Simulation summary

Compound, Symmetry, System, Theory, Mean outward shift of the defect site's first shell of neighbours [Å], Largest shift of a host atom [Å]
GeO8SiSn2, "Cmm2, #35", "neutral missing oxygen atom (v_O) (site 4 of 4), 24-atom cell", DFT (PBEsol), -0.060, 0.357
HfSnO4, Cmmm, "neutral Hf-on-Sn antisite, 24-atom cell", DFT (PBEsol), 0.000, 0.007
AlBN2, "P3m1, #156", "neutral boron antisite on the aluminum site (B_Al) (site 2 of 2), under -2% of biaxial strain in the (0001) plane (on the ordered crystal's own axes), 32-atom cell", DFT (PBEsol), -0.186, 0.261
PbSnSeTe, R3m, "neutral Sn vacancy, 28-atom cell", DFT (PBE), 0.060, 0.165